TiRh2, (010) slab, ~12 Å thick, outermost Ti replaced by Ta by LDA → vacuum work function 5.18 eV
Fe7Co [Pmmm, #47], neutral point defect v_Co, 32-atom supercell, Co-rich conditions by vdW-DF2 (remark: doubtful: it includes the strain energy of another functional's geometry) → ΔE_f 1.59 eV
Hg3ZnSe2Te2 [R3m], (11-20) surface, 4.4 Å film by r2SCAN → E_vac − E_CBM 3.77 eV
ZnSiO3 (zinc metasilicate) [Ibam, #72], point defect Bi_Si, 1-in-8 replacement by rev-vdW-DF2 (remark: doubtful: it includes the strain energy of another functional's geometry) → energy of substitution 6.99 eV
In3Ga3Al2P8 [Pm, #6], neutral point defect v_P (site 5 of 8), cell size N_atoms = 32 by LDA (remark: doubtful: the moment doesn't fit the electron count, so bands are partly filled on this k-mesh) → theoretical E_LUMO − E_HOMO 0.000 eV
NbMoSe3Te [Pmn2_1, #31], two-dimensional (2D) nanosheet, 3-layer by rVV10 → cleavage energy E_cl 0.51 J/m^2
In7GaTe2Se6 [Pm, #6], neutral point defect v_Se (site 3 of 6), supercell size: 32 atoms, reference: pure elements by HSE06+D3(BJ) (remark: doubtful: it includes the strain energy of another functional's geometry) → ΔE_f 3.10 eV
AgInGa4Te8 [C2, #5] by PET-MAD-S 1.6 (machine-learned potential) → compression modulus 29 GPa
CsKAgSb [Ama2], (110) surface, 7.7 Å film by r2SCAN+D3(BJ) → vacuum work function 2.48 eV
Hf4FeP [P4/mcc, #124], point defect As_P, 1-in-4 replacement by revTPSS → electronic density of states near the Fermi level (within about 0.4 eV) 0.901 states/eV per atom
LaAl [Cmcm, #63] by PBEsol → formation energy -0.41 eV/atom
Mg2PN3 [Cmc2_1, #36], point defect Au_P, with 25% gold by r2SCAN → net spin magnetisation per cell 2 μB, largest local magnetic moment (spin contribution) 0.469 μB